1:2 ordered perovskite Ba₃MgTa₂O₉ by optB88-vdW -> enthalpy of formation -3.34 eV per atom
eskolaite (Cr₂O₃) by vdW-DF2 -> enthalpy of formation -2.33 eV per atom; vs experimental value: formation enthalpy -1135 kJ/mol, or -2.353 eV/atom (298.15 K)